Computed values

LAK on r2SCAN geometries run on non-crystalline In-Ga oxide of metal composition In:Ga = 2:1, O atom (of a hydroxyl; neighbours In at 2.13 Å (which has 5 O), In at 2.14 Å (6 O); H at 0.977 Å; 0.98 Å from the defect) at interstitial H (charge +1; as a hydroxyl; nearest metals In at 2.6 Å, In at 2.8 Å, In at 2.8 Å, Ga at 3.3 Å and In at 3.6 Å) (remark: such values missed their lab check; a learned potential made the glass) finished: quadrupole coupling C_Q of ¹⁷O = 7.15 MHz, field-gradient asymmetry η = 0.63
HSE06 on r2SCAN geometries run on non-crystalline Ga-Zn oxide of metal composition Ga:Zn = 5:1, O atom (of a hydroxyl; neighbours Ga at 1.92 Å (which has 5 O), Ga at 2.17 Å (5 O); H at 0.970 Å; 0.97 Å from the defect) at interstitial H (charge -1; as a hydroxyl; nearest metals Ga at 2.3 Å, Ga at 2.3 Å, Zn at 3.0 Å, Ga at 3.0 Å and Ga at 3.1 Å) (remark: such values missed their lab check; a learned potential made the glass; the structure isn't a minimum in HSE06; metals trap two of the electrons) finished: quadrupole coupling C_Q of ¹⁷O = 6.43 MHz, field-gradient asymmetry η = 0.75
HSE06 on r2SCAN geometries run on non-crystalline In-Ga oxide of metal composition In:Ga = 1:5, O atom (bonded to 3 Ga; to 1 In and 2 Ga without the defect; 2.46 Å from the defect) at an O vacancy with two H 4.0 and 5.8 Å away (charge +2; as one H on metal and a hydroxyl; the missing O was bonded to 3 Ga; the metals nearest to the vacant site are Ga at 2.1 Å, Ga at 2.2 Å, Ga at 2.6 Å, Ga at 2.8 Å and Ga at 3.0 Å) (remark: such values missed their lab check; a learned potential made the glass; includes a lasting rearrangement of the glass) finished: quadrupole coupling C_Q of ¹⁷O = 5.47 MHz
DFT (r2SCAN) run on non-crystalline Ga-Zn oxide of metal composition Ga:Zn = 2:1, O atom (bonded to 2 Ga and 1 Zn at 1.82 to 2.20 Å), quenched structure 3, no defects (remark: such values missed their lab check; a learned potential made the glass) finished: quadrupole coupling C_Q of ¹⁷O = 4.43 MHz, field-gradient asymmetry η = 0.84
HSE06 on r2SCAN geometries run on non-crystalline In-Zn oxide of metal composition In:Zn = 2:1, O atom (bonded to 3 In and 1 Zn at 2.08 to 2.50 Å), quenched structure 5, no defects (remark: such values missed their lab check; a learned potential made the glass) finished: quadrupole coupling C_Q of ¹⁷O = 3.67 MHz
HSE06 on r2SCAN geometries run on amorphous In-Ga-Zn-O (In:Ga:Zn = 3:2:1), O atom (bonded to 2 In and 2 Zn at 2.05 to 2.22 Å), quenched structure 5, no defects (remark: such values missed their lab check; a learned potential made the glass) finished: quadrupole coupling C_Q of ¹⁷O = 2.93 MHz
HSE06 on r2SCAN geometries run on amorphous In-Ga-Zn-O (In:Ga:Zn = 2:1:3), O atom (of a hydroxyl; neighbours Zn at 1.97 Å (which has 4 O), Zn at 1.97 Å (4 O), Zn at 2.10 Å (4 O); H at 0.986 Å; 0.99 Å from the defect) at interstitial H (charge +1; as a hydroxyl; nearest metals Zn at 2.4 Å, Zn at 2.5 Å, Zn at 2.6 Å, Ga at 2.9 Å and Zn at 3.2 Å) (remark: such values missed their lab check; a learned potential made the glass; includes a lasting rearrangement of the glass) finished: quadrupole coupling C_Q of ¹⁷O = -5.15 MHz, field-gradient asymmetry η = 0.52
HSE06 on r2SCAN geometries run on amorphous In-Ga-Zn-O (In:Ga:Zn = 1:4:1), O atom (bonded to 3 In and 1 Ga; 3.48 Å from the defect) at an O vacancy holding one H (charge -1; as H on metal; the missing O was bonded to 1 In, 2 Ga and 1 Zn; nearest metals Zn at 2.1 Å, In at 2.2 Å, Ga at 2.2 Å, Ga at 2.8 Å and Zn at 3.1 Å) (remark: such values missed their lab check; a learned potential made the glass; it may ionize in a larger cell; metals trap two of the electrons, and in HSE06 such forms are almost never as stable as charge +1) finished: quadrupole coupling C_Q of ¹⁷O = 3.15 MHz
HSE06 on r2SCAN geometries run on amorphous In-Ga-Zn oxide (In:Ga:Zn = 10:1:1), O atom (neighbours In at 2.08 Å (which has 5 O), In at 2.18 Å (5 O), In at 2.25 Å (4 O), In at 2.37 Å (5 O); 2.96 Å from the defect) at an O vacancy holding one H (charge +1; as H on metal; the missing O was bonded to 2 In and 1 Ga; nearest metals In at 1.8 Å, In at 2.2 Å, Ga at 2.8 Å, In at 3.2 Å and In at 3.6 Å) (remark: such values missed their lab check; a learned potential made the glass) finished: quadrupole coupling C_Q of ¹⁷O = 2.22 MHz, field-gradient asymmetry η = 0.48
HSE06 on r2SCAN geometries run on non-crystalline In-Zn oxide of metal composition In:Zn = 1:5, O atom (bonded to 4 Zn; 3.58 Å from the defect) at an O vacancy holding one H (charge -1; as H on metal; the missing O was bonded to 4 Zn; nearest metals Zn at 1.7 Å, Zn at 1.8 Å, Zn at 1.9 Å, Zn at 2.1 Å and Zn at 3.2 Å) (remark: such values missed their lab check; a learned potential made the glass; it may ionize in a larger cell; metals trap two of the electrons, and in HSE06 such forms are almost never as stable as charge +1) finished: quadrupole coupling C_Q of ¹⁷O = -1.77 MHz
HSE06 on r2SCAN geometries run on non-crystalline In-Ga oxide of metal composition In:Ga = 1:1, O atom (neighbours Ga at 2.01 Å (which has 5 O), In at 2.16 Å (5 O), In at 2.24 Å (4 O), In at 2.34 Å (6 O); 2.62 Å from the defect) at an O vacancy (charge +2; the missing O was bonded to 2 In and 1 Ga; nearest metals In at 2.3 Å, In at 2.4 Å, Ga at 3.3 Å, In at 3.4 Å and In at 3.6 Å) (remark: such values missed their lab check; a learned potential made the glass; the sign means little, as η is near 1) finished: quadrupole coupling C_Q of ¹⁷O = -3.03 MHz, field-gradient asymmetry η = 0.90
DFT (r2SCAN) run on non-crystalline Ga-Zn oxide of metal composition Ga:Zn = 1:5, O atom (bonded to 4 Zn; 2.75 Å from the defect) at interstitial H (charge -1; as a hydroxyl; nearest metals Zn at 2.3 Å, Zn at 2.4 Å, Zn at 2.6 Å, Ga at 2.6 Å and Zn at 2.6 Å) (remark: such values missed their lab check; a learned potential made the glass; metals trap two of the electrons, and in HSE06 such forms are almost never as stable as charge +1; includes a lasting rearrangement of the glass) finished: quadrupole coupling C_Q of ¹⁷O = -1.62 MHz, field-gradient asymmetry η = 0.54
HSE06 on r2SCAN geometries run on amorphous In-Ga-Zn-O (In:Ga:Zn = 1:1:4), O atom (bonded to 1 Ga and 2 Zn at 1.85 to 1.91 Å), quenched structure 6, no defects (remark: such values missed their lab check; a learned potential made the glass) finished: quadrupole coupling C_Q of ¹⁷O = 4.98 MHz
LAK on r2SCAN geometries run on non-crystalline In-Ga oxide of metal composition In:Ga = 1:2, O atom (bonded to 1 In and 2 Ga; 2.83 Å from the defect) at interstitial H (charge -1; as H on metal; nearest metals Ga at 1.7 Å, In at 2.1 Å, Ga at 2.5 Å, Ga at 3.1 Å and Ga at 3.4 Å) (remark: such values missed their lab check; a learned potential made the glass; usually not the lowest form at this charge) finished: quadrupole coupling C_Q of ¹⁷O = 3.83 MHz
DFT (r2SCAN) run on amorphous Ga-Zn oxide (Ga:Zn = 1:2), O atom (bonded to 1 Ga and 3 Zn; 3.03 Å from the defect) at an O vacancy with one H 4.0 Å away (charge -1; as H on metal; the missing O was bonded to 1 Ga and 2 Zn; the metals nearest to the vacant site are Zn at 1.4 Å, Zn at 1.7 Å, Ga at 2.1 Å, Ga at 3.1 Å and Zn at 3.2 Å) (remark: such values missed their lab check; a learned potential made the glass; metals trap two of the electrons, and in HSE06 such forms are almost never as stable as charge +1; the sign means little, as η is near 1) finished: quadrupole coupling C_Q of ¹⁷O = 2.10 MHz, field-gradient asymmetry η = 0.92
HSE06 on r2SCAN geometries run on amorphous In-Ga-Zn-O (In:Ga:Zn = 1:2:1), O atom (bonded to 1 In and 2 Ga; 3.57 Å from the defect) at an O vacancy holding one H (charge -1; as H on metal; the missing O was bonded to 1 In, 1 Ga and 1 Zn; nearest metals In at 1.6 Å, Zn at 1.9 Å, Ga at 2.1 Å, Ga at 3.1 Å and Ga at 3.3 Å) (remark: such values missed their lab check; a learned potential made the glass; it may ionize in a larger cell; metals trap two of the electrons, and in HSE06 such forms are almost never as stable as charge +1; includes a lasting rearrangement of the glass) finished: quadrupole coupling C_Q of ¹⁷O = 5.21 MHz